a-InGaZnO4 at a low density of 5.24 g/cm³, O atom (of a hydroxyl; neighbours Ga at 1.85 Å (which has 4 O), In at 2.18 Å (5 O); H at 0.992 Å; 0.99 Å from the defect) at interstitial H (charge -1; as a hydroxyl; nearest metals Ga at 2.5 Å, In at 2.6 Å, Zn at 2.8 Å, In at 3.0 Å and In at 3.1 Å) | LAK on r2SCAN geometries (remark: such values missed their lab check; a learned potential made the glass; metals trap two of the electrons, and in HSE06 such forms are almost never as stable as charge +1) | quadrupole coupling C_Q of ¹⁷O 6.08 MHz | field-gradient asymmetry η 0.63